| crystal | space group | case | theory | remark | result | measured |
|---|---|---|---|---|---|---|
| HfRaN<sub>2</sub> | No. 33 | - | r²SCAN | - | low-frequency dielectric constant 13.5 | - |
| Pt<sub>2</sub>B | No. 194 | (20-21) face | r²SCAN | - | work function φ 5.35 eV | - |
| Bi<sub>4</sub>Pb<sub>3</sub>Pd<sub>3</sub> | No. 63 | - | r²SCAN | - | net magnetization 0.00 μB/atom | - |
| SnGe4Si5 | I-4 | - | HSE | - | theoretical bandgap energy 1.05 eV | - |
| RbClO4 | P6222 | - | HSE | - | theoretical direct gap E<sub>g</sub>^dir 7.40 eV | - |
| pyrite platinum dinitride | - | - | r2SCAN+rVV10 | - | modulus of elasticity in shear 208 GPa; Young's modulus 516 GPa | - |
| Fe4CoAs4H | I4/m | - | r²SCAN | - | maximum on-site magnetic moment 2.38 μ_B; spontaneous magnetization 0.00 T; magnitude of the spin polarisation of the Fermi-level density of states 0.00 %; energy by which FM order is favored over the best competing order -37 meV per magnetic atom | - |
| P4S10 | P-1 | - | r2SCAN+D4 | - | E<sub>f</sub> -0.21 eV atom⁻¹ | formation enthalpy = -308.9 kJ/mol (298 K) |
| CsRh6Te2 | P4/mmm | - | r2SCAN+rVV10 | the magnetic order is undecided | net magnetization 0.00 μB/atom | - |
| LiCd2Al5Te10 | P1 | - | HSE | - | theoretical bandgap energy 2.65 eV | - |
| Ga<sub>2</sub>Zn<sub>2</sub>S<sub>5</sub> | No. 1 | - | the study of doping limits (r2SCAN, against HSE06's band edges) | - | p-type doping limit above the VBM 1.22 eV; n-type pinning energy below the CBM 1.07 eV; doping limit (lesser of n-type and p-type) 1.07 eV | - |
| In<sub>5</sub>Tl<sub>4</sub>NaSe<sub>10</sub> | No. 166 | (01-15) face | r2SCAN+rVV10 | - | surface energy σ 0.51 J m⁻² | - |
| Mo<sub>8</sub>In<sub>15</sub>AgO<sub>48</sub> | No. 8 | - | r2SCANh | - | V/N 12.2 A^3/atom | - |
| NaGe<sub>28</sub>MoTe<sub>6</sub>Se<sub>24</sub> | No. 1 | element: Mo | r²SCAN | - | average Mo 3d5/2 screening shift 0.39 eV | - |
| strontium monoxide | No. 128 | - | r²SCAN | - | E<sub>f</sub> -2.87 eV atom⁻¹ | SrO (Fm-3m): formation enthalpy = -589.1 kJ/mol (298 K) |
| Zr<sub>2</sub>Y<sub>2</sub>LuCsN<sub>6</sub> | No. 164 | - | GGA-PBEsol | - | Wulff area fraction of the main facet family 73 %; Wulff shape elongation 1; degree of sphericity of the equilibrium crystal habit 0.56; formation energy of a 5 nm nanoparticle -1.515 eV atom⁻¹ | - |
| AgBa<sub>2</sub>Si<sub>3</sub> | No. 70 | (112) face | r²SCAN | - | work function φ 3.02 eV | - |
| Te4S5 | C2 | - | HSE | - | theoretical bandgap energy 1.31 eV | - |
| ScAgSCl<sub>2</sub> | No. 11 | - | HSE | - | theoretical direct gap E<sub>g</sub>^dir 3.28 eV; bandgap calculated with spin–orbit coupling (SOC) 3.04 eV | - |
| Sn<sub>7</sub>PdSr<sub>16</sub>O<sub>32</sub> | No. 10 | (110) face | r²SCAN | may be polar | surface energy σ 1.28 J m⁻² | - |
| W<sub>11</sub>Cu<sub>21</sub>Se<sub>4</sub>S<sub>40</sub> | No. 1 | - | HSE | - | theoretical bandgap energy 0.19 eV | - |
| ScLiTe<sub>2</sub> | No. 166 | - | r²SCAN | - | calculated density 4.86 g/cc; energy relative to the most stable decomposition products 16 meV/atom; cohesive energy 3.92 eV atom⁻¹ | - |
| AlY<sub>4</sub>LiSi<sub>2</sub> | No. 140 | - | r²SCAN | - | calculated density 3.81 g/cc; energy relative to the most stable decomposition products 35 meV/atom; cohesive energy 4.47 eV atom⁻¹; total density of states (TDOS) at E<sub>F</sub> 0.64 per eV per atom | - |
| niobium(IV) oxide | No. 33 | (100) face | r²SCAN | may be polar | surface energy σ 1.31 J m⁻² | - |